Formula & Space group & Case & Theory & Remark & Result \\
\hline
Al$_5$Co$_2$RhRu$_2$ & Pm, no. 6 & - & PET-OMat-S (machine-learned potential) & - & V/N 13 A^3/atom \\
hexagonal B$_2$Hf & - & W dopant on a Hf site ($\mathrm{W_{Hf}}$), 1 out of 8 & r2SCAN+SOC & - & density of electronic states g(E) within roughly 0.4 eV on either side of the Fermi level 0.151 states/eV per atom \\
MgPd$_2$Sr(11-20) surface & R-3m, no. 166 & 9.0 Å thick film & BLYP & doubtful: it includes the strain energy of another functional's geometry & surface energy γ 0.6 J m⁻² \\
Ta2NbCN2 & P3m1 & O substituting for N (next to 6 Ta), 1 in 8 & PBEsol+DMFT & - & highest long-lived on-site d-electron moment in the paramagnetic (PM) phase 0.079 μ_B; maximum equal-time d-shell moment 1.623 μ_B \\
Au$_7$Pd & Fm-3m, no. 225 & Ni dopant on a Pd site ($\mathrm{Ni_{Pd}}$), 1 out of 4 & DFT-HSE06 & - & energy of substitution 1.1 eV \\
Co$_2$IrW & - & (010)-cut slab, approximately 9 Å in thickness, {10-10}-oriented in the parent hexagonal frame, nickel in place of the outermost iridium & DFT-r2SCAN & - & net magnetic moment μ 0.5 μB/atom \\
Ga8P5As3 & R3m & neutral Ga-on-P antisite (site 2 of 5), 48-atom cell, from the pure elements & DFT (LDA) & doubtful: it includes the strain energy of another functional's geometry & formation energy 2.4 eV \\
ordered In$_{0.75}$Ga$_{0.25}$P$_{0.25}$As$_{0.75}$(11-20) surface & P3m1, no. 156 & 10.5 Å thick film & HISS & - & calculated band gap 1.9 eV \\
ordered LaPt$_2$Ge$_{0.5}$Si$_{1.5}$ & P-4m2, no. 115 & neutral Pt monovacancy ($\mathrm{V_{Pt}}$) (site 2 of 3), 30 atoms per supercell & DFT-r2SCAN & - & density of electronic states g(E) within roughly 0.4 eV on either side of the Fermi level 0.443 states/eV per atom \\
GeNiZr$_4$(1 0 0) surface & I422, no. 97 & 9.7 Å thick film & HSEsol & - & calculated band gap 0.0 eV \\
CdO$_2$Sn(1 0 0) surface & P2$_1$/m, no. 11 & 11.9 Å thick film & DFT-HSE06 & - & calculated band gap 1.8 eV \\
BCCuY(1 0 0) surface & P4/nmm, no. 129 & 8.9 Å thick film & HISS & - & calculated band gap 0.0 eV \\
Sr4Te3Se5 & P1 & - & DFT-r2SCAN & - & V/N 32 A^3/atom \\
CO$_5$Sc$_5$ & C2/m, no. 12 & - & DFT-PBEsol & - & frequency of the lowest Γ-point optical mode (negative values denote imaginary frequencies) 157.3 cm^-1 \\
Se$_4$Te$_3$ & C2/m, no. 12 & neutral antisite Se on the Te sublattice ($\mathrm{Se_{Te}}$) (site 1 of 2), 35 atoms per supercell & rVV10 & - & density of electronic states g(E) within roughly 0.4 eV on either side of the Fermi level 0.270 states/eV per atom \\
BeP$_2$ & C2/c, no. 15 & Al dopant on a P site ($\mathrm{Al_{P}}$) (site 1 of 5), 1 out of 16 & DFT-PBEsol & - & energy of substitution 2.2 eV \\
D019 Fe3Sn & P63/mmc & W substituting for Sn, 1 in 6 & DFT-r2SCAN & - & density of electronic states g(E) within roughly 0.4 eV on either side of the Fermi level 0.655 states/eV per atom; degree of spin polarisation around E$_F$ -36.63 %; total spin moment per cell 46.09 μ_B; largest atomic spin magnetic moment 2.779 μ_B \\
TiV$_2$ & - & (10-10)-cut slab, ca. 13 Å thick, outermost vanadium exchanged for zinc & DFT-r2SCAN & - & work function Φ 4.0 eV \\
ordered Mg$_{0.25}$Cd$_{0.25}$Zn$_{0.5}$Te & Pm, no. 6 & neutral Zn monovacancy ($\mathrm{V_{Zn}}$) (site 1 of 2), 32-atom simulation cell, with respect to the elemental phases & DFT-r2SCAN & - & formation energy 2.8 eV \\
IrO2 & P42/mnm & Pb substituting for Ir, 1 in 8 & OFR2 & doubtful: it includes the strain energy of another functional's geometry & energy of substitution 0.7 eV \\
Au$_3$Mg$_2$SnSr$_3$(0 1 0) surface & Amm2, no. 38 & 6.7 Å thick film & DFT-r2SCAN & - & average nearest-neighbor distance 2.951 Å; film thickness (nucleus to nucleus) 5.257 Å; shortest interatomic distance 2.802 Å \\
Ni2AgIn2 & - & (11-20) film, about 9 Å thick, with Au for the outermost Ag & DFT-PBEsol & - & average nearest-neighbor distance 2.558 Å; geometric thickness (center to center of the outermost atoms) 6.870 Å; distance from a substituent to the closest unsubstituted atom of the slab 2.583 Å \\
CaP$_4$Sr$_2$(0 1 0) surface & Fdd2, no. 43 & 12.8 Å thick film & DFT-PBEsol & - & calculated direct gap E$_g$,dir 0.937 eV \\
AsS$_6$Sb$_3$ & - & neutral As monovacancy ($\mathrm{V_{As}}$) in a sheet, 40-atom simulation cell, with respect to the elemental phases & DFT-r2SCAN & doubtful: it includes the strain energy of another functional's geometry & formation energy 1.3 eV \\